Calculated properties

formula; space group; case; method; remark; density of states N(E) averaged over approximately EF ± 0.4 eV [states/eV per atom]
TaNbCu2Al2; Amm2; -; DFT (PBEsol); doubtful: the average over energy may be far from the value at the Fermi level itself, and can even change the other way; 0.723
trigonal HfCo2P2; P-3m1, no. 164; neutral cobalt vacancy, 30-atom cell; r2SCAN meta-GGA; -; 0.669
delafossite PtCoO2; -; chlorine incorporated on the oxygen sublattice, 1 in 14; N12; -; 0.433
monoclinic Sc4AsSb2Bi; P2/m, no. 10; neutral bismuth-on-scandium antisite defect (next to 1 As, 2 Bi and 3 Sb), 32-atom cell; WC; -; 0.226
kagome metal potassium vanadium antimonide; -; neutral antimony vacancy (6-fold site), 27-atom cell; DFT (PBEsol); -; 0.661
trigonal Y3Pt2AgIn3; P31m, no. 157; neutral indium self-interstitial, 27-atom cell; r²SCAN+SOC; -; 0.387
ThSi2-type yttrium disilicide; -; potassium incorporated on the yttrium sublattice, 10% K; r2SCAN meta-GGA; -; 0.426
orthorhombic YAuGe; Cmcm, no. 63; -; BEEF-vdW; -; 0.446